First-principles data

According to RPBE//rev-vdW-DF2, the reaction Rh(cod)* + O* → Rh* + cyclo[CH(O)CH2CH2CHCHCH2CH2CH]* on Rh(211) (cod: 1,5-cyclooctadiene) (remark: the saddle has no imaginary mode on a rigid slab; the saddle is only one stage's, and another may be higher; DFT didn't follow the whole path) has an activation barrier from the separately adsorbed reactants of 2.97 eV.
At the r2SCAN ΔSCF on r2SCAN+rVV10 geometries level, a surface N atom (bonded to H and Si, and to Ta of the adsorbate; donating an H bond to N; 0.1 Å above the adsorbate-free surface's top heavy atom) beside the adsorbed product of the step N-Ta(NMe2)4* + NH3 → N-Ta(NH2)(NMe2)3* + HNMe2 (earlier: Ta(NMe2)5 binds at N-H and loses NMe2 as HNMe2) on β-Si3N4(0001) with 6.0 NH2 and 6.0 NH per nm² (coverage 0.67 per nm²) (remark: its lab check passed, but had no case like this; the product may have lower forms) shows a core-level N 1s binding energy (from the vacuum level of the adsorbate-free surface, calibrated to one measured line) of 400.98 eV, a core-level N 1s binding-energy shift (relative to the substrate's own line) of 0.56 eV, an initial-state part of the N 1s shift (relative to the substrate's own line) of 0.66 eV and a final-state (screening) part of the N 1s shift (relative to the substrate's own line) of -0.10 eV.